Calculated properties

At the r²SCAN level, intermetallic Mg2ZrTl (space group P4/mmm, no. 123) shows an elongation of the equilibrium crystal habit of 1, a flatness of the Wulff polyhedron of 1.1, a ⟨γ⟩_Wulff of 1.24 J/m², a formation energy at a particle size of 5 nm of 0.062 eV/atom and a sphericity Ψ of the equilibrium particle shape of 0.95.
According to r²SCAN+rVV10, a (11-23) slab of CdGa4As4S (space group R3m, no. 160) (remark: may be polar) has a surface energy σ of 0.95 J/m².